We ran HSE03 on tetragonal ScAu4 (space group I4/m) and found that its DOS near EF (about ±0.2 eV) is 0.249 states/eV per atom.

When the (110) surface of CrPd3Au (space group C2/c) (8.6 Å film) is calculated with r2SCAN meta-GGA (remark: not the ground state), the DOS near EF (about ±0.2 eV) is 0.853 states/eV per atom, the spin polarization P close to the Fermi level is 60.61 % and the largest single-site spin moment (m_max) is 3.751 Bohr magnetons.